According to r²SCAN molecular dynamics, the Te PKA in Sb$_{2}$Te$_{3}$ (tetradymite structure, bonded to 3 Sb, 140-atom cell at 0 K, at r2SCAN+rVV10's lattice, kicked about 3° off [10-10], 64° from pointing at a bonded neighbour, on a line that passes 1.8 Å from the Sb atom 4.9 Å ahead) (remark: not checked against measurements) has a threshold displacement energy for any permanent damage of 7.93 eV and a displacement threshold T$_{d}$ for generating any Frenkel pair of 7.93 eV. According to r²SCAN molecular dynamics, the N PKA in hexagonal gallium nitride GaN in P6$_{3}$mc, no. 186 (wurtzite structure, bonded to 4 Ga, 192-atom cell at 0 K, kicked along [0.19 0.81 -1 0.17], 14° from pointing at a bonded neighbour, on a line that passes 0.5 Å from the Ga atom 1.9 Å ahead) (remark: not checked against measurements; an atom ends near the limit at which its site counts as vacant) has a displacement threshold T$_{d}$ for generating any Frenkel pair of 19.7 eV.